DFT results

Formula  Symmetry  System  Method  Remark  Result
corundum (Al2O3)  -  Ca_Al defect, 0 charge state, S = 1/2, symmetry close to C1  HSE06  -  total spin population on the Al atoms -0.01 electrons; total spin population on the Ca atoms 0.01 electrons; total spin population on the O atoms 1.00 electrons
4H-SiC(0001):OH, with a 1:1 ratio of OH to top-layer Si atoms  -  ordered monolayer of the aminosilane C14H16F17NSi (O-H* + R-SiMe2(NMe2) → O-SiMe2R* + HNMe2, R = 1H,1H,2H,2H-perfluorodecyl), packing density 2.04 molecules/nm², 1 per supercell  optB88-vdW on rev-vdW-DF2 geometries  this kind of calculation missed its lab check; on the hexagonally stacked one of this polytype's two terraces; such changes were mostly too negative; the uncoated slab has two close forms, which differ in work function; the reference surface relaxed to a lower form  surface-dipole contribution to the work function change on coating (vacuum-level step, no band bending) 0.24 eV
oxygen vacancy (V_O) in the vicinity of the HfO2/GaAs(110) interface  -  0.0 Å into the GaAs from interface 1, the upper (110) face of GaAs against HfO2, site bonded to 1 Ga + 1 Hf  r²SCAN  one site in one model; shallow levels aren't counted  thermodynamically stable charge state for all Fermi levels in the GaAs gap 0.00 e
bixbyite Y2O3  -  (Ge_Y + Ge_Y) complex, charge +1, spin 1/2, on the Y site with 6 O at a mean 2.28 Å and the Y site with 6 O at a mean 2.28 Å, about C1 symmetry, nucleus: O with 1 Ge at 1.89 Å and 3 Y at 2.37 to 2.47 Å, 1.89 Å from the atom with the most spin  HSE06  this charge is never the stable one  ¹⁷O principal hyperfine coupling constant (smallest in magnitude) -46.9 MHz; ¹⁷O principal hyperfine coupling constant (middle by magnitude) -46.9 MHz; largest-magnitude principal value of the ¹⁷O hyperfine tensor -97.0 MHz; core-polarisation term of the isotropic ¹⁷O HFCC 13.0 MHz
gas-phase ligand exchange Ta(N(CH3)2)5 + AlH(CH3)2 → TaH(N(CH3)2)4 + Al(N(CH3)2)(CH3)2  -  -  ωB97X-D3(BJ)  -  length of the reacting Ta–N bond in the first reactant 2.02 Å; Mayer bond order (MBO) of the reactive Ta–N bond in the first reactant 1.10; q(Ta) (Hirshfeld, reactant 1) 0.73 e; Al–H bond length (reacting bond, second reactant) 1.59 Å; BO_Mayer(Al–H) of the reacting bond in reactant 2 0.94; Hirshfeld charge on Al in the second reactant 0.55 e
cubic BN  F-43m  Cr_B defect, charge 0, spin 3/2, about C2v symmetry, nucleus: B with 4 N at 1.49 to 1.58 Å, 2.64 Å from the atom with the most spin, mean of 2 alike  DD-PBE0 on HSE06 geometries  -  ¹¹B Fermi contact term A_iso 2.47 MHz; A_dip(¹¹B) (A∥ = A_iso + 2A_dip) 1.23 MHz; C_Q(¹¹B) 0.34 MHz; site spin magnetisation (Voronoi-cell integration) 0.016 electrons
CoSi2  Fm-3m  added Sn atom, having taken the site of one Si, which it pushed off  LAK + defect scattering theory  not checked against measurements; less reliable, as a host atom has left its site  specific residual resistivity (dilute limit) 18.0 μΩ cm per at.%
In-Zn-O in the amorphous phase (In:Zn at. ratio 1:5)  -  O atom (of a hydroxyl; neighbours Zn at 1.99 Å (which has 4 O), Zn at 2.04 Å (4 O), Zn at 2.07 Å (5 O); H at 0.999 Å; 1.0 Å from the defect) at interstitial H (charge +1; as a hydroxyl; nearest metals Zn at 2.3 Å, Zn at 2.4 Å, Zn at 2.6 Å, Zn at 2.7 Å and Zn at 2.8 Å)  HSE06 ΔSCF on r²SCAN geometries  a learned potential made the glass; includes a lasting rearrangement of the glass; without the cell's charged background, about 0.2 eV higher per unit of positive charge  O 1s core-level binding energy shift relative to the O average in the defect-free film 0.89 eV